CrMn₅C₂ (chromium manganese carbide) [Pmn2₁, #31] | DFT (PBE) | density: 7.82 g/cm³ | energy above competing phases: 10 meV/atom | cohesive energy: 5.00 eV/atom | states at Fermi level: 0.84 per eV per atom
RbCuThS₃ (rubidium copper thorium sulfide) [Pnma, #62] | r2SCAN meta-GGA | density: 5.63 g/cm³ | energy above competing phases: 61 meV/atom | cohesive energy: 4.88 eV/atom
Po3O4Te2 [R-3m] | r²SCAN+rVV10 | density: 8.62 g/cm³ | energy above competing phases: 125 meV/atom | cohesive energy: 3.29 eV/atom
Fe₄Co₃Rh intermetallic [R3̄m, #166] | r2SCAN meta-GGA | density: 8.71 g/cm³ | energy above competing phases: 20 meV/atom | cohesive energy: 4.99 eV/atom | states at Fermi level: 0.47 per eV per atom
Rb2LaUSe4 [P2/m] | DFT (PBE) | density: 5.36 g/cm³ | energy above competing phases: 18 meV/atom | cohesive energy: 4.32 eV/atom | states at Fermi level: 0.43 per eV per atom
tetragonal MoBaO₄ | DFT (PBE) | density: 4.77 g/cm³ | energy above competing phases: -149 meV/atom | cohesive energy: 6.03 eV/atom; vs measured: density = 5.01 g/cm³ (tetragonal, 298 K)
ordered Rb₀.₅Li₀.₅SbO₃ [P3̄1m, #162] | r2SCAN meta-GGA | density: 4.47 g/cm³ | energy above competing phases: -13 meV/atom | cohesive energy: 4.26 eV/atom
Ag6GeO4I2 [R3] | r2SCAN meta-GGA | density: 6.58 g/cm³ | cohesive energy: 3.20 eV/atom
IrIn₄ intermetallic [I4/mmm, #139] | r2SCAN meta-GGA | density: 8.82 g/cm³ | cohesive energy: 3.49 eV/atom | states at Fermi level: 0.62 per eV per atom
BaHgPb intermetallic [P6₃/mmc, #194] | DFT (PBEsol) | density: 8.99 g/cm³ | states at Fermi level: 0.20 per eV per atom
Li₅TlS₄ (lithium thallium sulfide) [P3̄m1, #164] | r²SCAN+rVV10 | density: 3.32 g/cm³ | energy above competing phases: 37 meV/atom | cohesive energy: 3.45 eV/atom
Hf₃Co intermetallic [I4̄2m, #121] | r2SCAN meta-GGA | density: 13.14 g/cm³ | energy above competing phases: 102 meV/atom | cohesive energy: 6.06 eV/atom | states at Fermi level: 1.08 per eV per atom